DFT results

GaAlAs2 (gallium aluminum arsenide) in P3m1 by GFN1-xTB (tight binding) -> c44 23.81 GPa, νH 0.294, HV (empirical estimate) 4.442 GPa, vL (polycrystal) 4.736 km/s, transverse sound velocity vt of the polycrystalline aggregate 2.560 km/s, Debye characteristic temperature from elastic data 300.0 K